Simulation summary

Mn1 P1 Rb1 in P4/nmm, 600 K / r2SCAN+rVV10 / force from third-order IFCs as % of that from second-order IFCs at classical thermal displacements 30 / 100 × τ_4ph⁻¹/τ_total⁻¹ for heat-carrying modes 17 / coherences' conductivity κC as a percentage of total lattice thermal conductivity 3
Ba1 O8 P2 Pd1 in R3̄, 300 K / r2SCAN / phonon frequency at which cumulative κ_lat reaches 50% of the total 59 1/cm / phonon frequency at which cumulative κ_lat reaches 90% of the total 220 1/cm
VSe in P63/mmc, at 600 K / r2SCAN / 50% thermal conductivity accumulation frequency at 100 nm grain size 115 1/cm / 90% thermal conductivity accumulation frequency at 100 nm grain size 176 1/cm
Al2 B2 F2 O6 Sn1 in I4₁/amd, 300 K / r2SCAN / median mean free path of heat carriers 46 nm / median vg of heat-carrying phonons 2.6 km/s / median phonon lifetime (heat-carrying modes) 15 ps
Ti3O3N2 in Cmcm, electrons / HSE06 with spin–orbit coupling / absolute Seebeck coefficient S(T = 900 K) at doping level N = 1e+18 cm⁻³ -725 μV/K / absolute Seebeck coefficient S(T = 900 K) at doping level N = 1e+19 cm⁻³ -527 μV/K / absolute Seebeck coefficient S(T = 900 K) at doping level N = 1e+20 cm⁻³ -331 μV/K / absolute Seebeck coefficient S(T = 900 K) at doping level N = 1e+21 cm⁻³ -148 μV/K
Ba3SiO in Pnma / r2SCAN+rVV10 / mean onsite force constant of the barium atoms 62 N/m / mean onsite force constant of the silicon atoms 50 N/m / mean onsite force constant of the oxygen atoms 58 N/m
Ho6 O12 W1 in R3̄, 300 K / r2SCAN / 50% thermal conductivity accumulation frequency at 100 nm grain size 62 1/cm / 90% thermal conductivity accumulation frequency at 100 nm grain size 234 1/cm
K2 S5 in P2₁2₁2₁ / r2SCAN+rVV10 and r2SCAN / effective e33 along the optimum direction 0.01 C/m2 / maximum longitudinal piezoelectric strain constant 0.4 pC/N / highest shear-mode piezoelectric charge coefficient 8.2 pC/N / magnitude of the hydrostatic piezoelectric coefficient dh 0.0 pC/N / effective g33 along the optimum direction 6.5 mV m/N / maximum thickness-mode electromechanical coupling coefficient k_t² 0.0 %